{"compound": "LaSiBO5 stillwellite", "space_group": "No. 144", "system": "nitrogen atom occupying an oxygen lattice site (NO), 3a (0.33, 0.14, 0.31)", "method": "HSE06", "charge-state transition level (+1/0) referenced to the VBM [eV]": 0.63, "charge-state transition level (+1/0) under the CBM [eV]": 6.55, "charge-state transition level (0/-1) referenced to the VBM [eV]": 1.89, "charge-state transition level (0/-1) under the CBM [eV]": 5.29}
{"compound": "Al2CaO4", "space_group": "No. 11", "system": "silicon atom occupying an aluminum lattice site (SiAl), reduced coordinates (0.84, 0.25, 0.89), position 2e", "method": "DD-RSH-CAM", "remark": "further charges may be stable", "charge-state transition level (+1/0) referenced to the VBM [eV]": 7.93, "charge-state transition level (+1/0) under the CBM [eV]": 0.84, "charge-state transition level (0/-1) referenced to the VBM [eV]": 8.16, "charge-state transition level (0/-1) under the CBM [eV]": 0.61}
{"compound": "YAB (YAl3(BO3)4)", "space_group": "R32", "system": "N on O's site, site 9e at 0.41 0 0.5", "method": "HSE06", "remark": "further charges may be stable", "charge-state transition level (0/-1) referenced to the VBM [eV]": 2.73, "charge-state transition level (0/-1) under the CBM [eV]": 4.64}
{"compound": "Al17O21N3", "space_group": "No. 1", "system": "vacancy on the aluminum sublattice (VAl), 1a (0.0, 1.0, 0.51)", "method": "r2SCAN with HSE06 band edges", "remark": "further charges may be stable", "charge-state transition level (-2/-3) referenced to the VBM [eV]": 2.67, "charge-state transition level (-2/-3) under the CBM [eV]": 3.20}